First-principles data

With r²SCAN, with independent particles, we obtain for tetragonal Al4Ag8La (space group I4/mmm, tetragonal) a thin-film extinction coefficient (k) at λ = 365 nm of 2.54 and a film refractive index at 365 nm of 1.83.
Calculations on hexagonal Al3Hf5N (space group P6_3/mcm, hexagonal) with r²SCAN, with independent particles yield a thin-film extinction coefficient (k) at λ = 365 nm of 2.29 and a film refractive index at 365 nm of 2.51.
With r²SCAN, with independent particles, we obtain for orthorhombic LaCa3Ge4 (space group Imm2, orthorhombic) a thin-film extinction coefficient (k) at λ = 365 nm of 2.70 and a film refractive index at 365 nm of 2.86.
With r²SCAN+rVV10 with the gap of HSE06, with independent particles, we obtain for chalcopyrite CdGeAs2 a thin-film extinction coefficient (k) at λ = 365 nm of 1.53 and a film refractive index at 365 nm of 3.55.
Calculations on full-Heusler AuBa2Sb with r²SCAN with the gap of HSE06, with independent particles yield a thin-film extinction coefficient (k) at λ = 365 nm of 2.69 and a film refractive index at 365 nm of 1.67.
With r²SCAN+rVV10 with the gap of HSE06, with independent particles, we obtain for HgCdP4 (space group C2221) a thin-film extinction coefficient (k) at λ = 365 nm of 2.24 and a film refractive index at 365 nm of 3.86.
With r²SCAN with the gap of HSE06, with independent particles, we obtain for triclinic Ni3CuO7 (space group P-1, triclinic) a thin-film extinction coefficient (k) at λ = 365 nm of 1.50 and a film refractive index at 365 nm of 3.93.
With r²SCAN+rVV10, with independent particles, we obtain for tetragonal WTa2Si6 (space group I4/mmm, tetragonal) a thin-film extinction coefficient (k) at λ = 365 nm of 2.28 and a film refractive index at 365 nm of 3.90.
Calculations on tetragonal MoNb2O3 (space group P4/mmm, tetragonal) with r²SCAN+U, with independent particles yield a thin-film extinction coefficient (k) at λ = 365 nm of 1.97 and a film refractive index at 365 nm of 2.23.
Calculations on cubic BiCoTi (space group F-43m, cubic) with r²SCAN with the gap of HSE06, with independent particles yield a thin-film extinction coefficient (k) at λ = 365 nm of 2.74 and a film refractive index at 365 nm of 3.25.
Calculations on cubic Re2TaTi (space group Fm-3m, cubic) with r²SCAN, with independent particles yield a thin-film extinction coefficient (k) at λ = 365 nm of 2.64 and a film refractive index at 365 nm of 4.08.
Calculations on SnGe4Se5 (space group Pnma) with r²SCAN+rVV10 with the gap of HSE06, with independent particles yield a thin-film extinction coefficient (k) at λ = 365 nm of 1.99 and a film refractive index at 365 nm of 3.97.
With r²SCAN, with independent particles, we obtain for cubic LuB12 (space group Fm-3m, cubic) a thin-film extinction coefficient (k) at λ = 365 nm of 1.62 and a film refractive index at 365 nm of 3.00.
With r²SCAN, with independent particles, we obtain for LaRu2RhB2 (space group Pmma) a thin-film extinction coefficient (k) at λ = 365 nm of 2.78 and a film refractive index at 365 nm of 3.08.
With r²SCAN+U with the gap of HSE06, with independent particles, we obtain for delafossite CuRhO2 (space group R-3m) a thin-film extinction coefficient (k) at λ = 365 nm of 0.55 and a film refractive index at 365 nm of 3.48.
With r²SCAN+rVV10, with independent particles, we obtain for cubic MnReTa2 (space group Fm-3m, cubic) a thin-film extinction coefficient (k) at λ = 365 nm of 3.50 and a film refractive index at 365 nm of 3.42.